DFT results

Na2PbF6 in P-31m / r²SCAN shifted to the HSE06 gap / ordinary refractive index at 589 nm: 1.49 / refractive index for 589 nm light polarised parallel to the c-axis: 1.48
C10H12Cl2CuO6 in C2/c / r²SCAN+rVV10 shifted to the HSE06 gap / RI at 589 nm (vibration direction 17° from a): 1.66 / index of refraction at 589 nm for light polarized 36° from the c-axis: 1.81 / b-axis refractive index at 589 nm: 2.40
C13H11NO5 in P-1 / r²SCAN+rVV10 shifted to the HSE06 gap / refractive index at 589 nm for light polarized at 32° to b: 1.62 / RI at 589 nm (vibration direction 32° from a): 1.87 / refractive index at 589 nm for light polarized nearly perpendicular to the ab plane: 2.11
FrLaNb2O7 in P4/mmm / r²SCAN shifted to the HSE06 gap / ordinary refractive index at 589 nm: 2.09 / refractive index for 589 nm light polarised parallel to the c-axis: 2.13
BaMnO2Se in Cmcm / r²SCAN shifted to the HSE06 gap / real part of the refractive index for E ∥ a at 589 nm: 2.38 / b-axis refractive index at 589 nm: 2.65 / refractive index for 589 nm light polarised parallel to the c-axis: 2.61
KFeCr2O8 in P-3 / r²SCAN+U shifted to the HSE06 gap / ordinary refractive index at 589 nm: 2.25 / refractive index for 589 nm light polarised parallel to the c-axis: 2.24
Rb3Ca2Br7 in I4/mmm / r²SCAN+rVV10 shifted to the HSE06 gap / ordinary refractive index at 589 nm: 1.70 / refractive index for 589 nm light polarised parallel to the c-axis: 1.71
Cs2WS4 in Pnma / r²SCAN+rVV10 shifted to the HSE06 gap / real part of the refractive index for E ∥ a at 589 nm: 2.30 / b-axis refractive index at 589 nm: 2.32 / refractive index for 589 nm light polarised parallel to the c-axis: 2.32
CaLaPH2 in Cmcm / r²SCAN shifted to the HSE06 gap / real part of the refractive index for E ∥ a at 589 nm: 3.50 / b-axis refractive index at 589 nm: 3.73 / refractive index for 589 nm light polarised parallel to the c-axis: 3.43
Ca3EuI8 in R-3m / r²SCAN+rVV10 shifted to the HSE06 gap / ordinary refractive index at 589 nm: 1.89 / refractive index for 589 nm light polarised parallel to the c-axis: 1.86
CsGdZnO3 in Cmcm / r²SCAN shifted to the HSE06 gap / real part of the refractive index for E ∥ a at 589 nm: 1.92 / b-axis refractive index at 589 nm: 1.82 / refractive index for 589 nm light polarised parallel to the c-axis: 1.89
IrTe2Br in R3m / r²SCAN shifted to the HSE06 gap + SOC / ordinary refractive index at 589 nm: 4.09 / refractive index for 589 nm light polarised parallel to the c-axis: 4.56